gaseous Hf(SiH3)(NMe2)3⁺, doublet, cation of: tris(dimethylamido)(silyl)hafnium; ωB97X-D3(BJ); Hirshfeld charge on the Hf atom 0.74 e; Hirshfeld charge on the silyl ligand 0.13 e; least positive Hirshfeld charge on one dimethylamido ligand 0.01 e; most positive Hirshfeld charge on one dimethylamido ligand 0.13 e; Hirshfeld spin population on the Hf atom 0.33; Hirshfeld spin population on the silyl ligand 0.43